Simulation summary

- AlBBaF2O3 (#190), V_Al^0, relative to the pure elements, supercell of 48 atoms: r2SCAN defect formation energy 12.87 eV